Calculations on the (11-20) surface of YH2Cl in P6/mmm (15.2 Å film) with PBEsol yield an ionization energy of 4.48 eV. With LDA, we obtain for the (11-20) facet of NiCu3 in P-6m2, #187 (t_film = 5.0 Å) (remark: doubtful: it includes the strain energy of another functional's geometry) a surface energy of 2.80 J/m².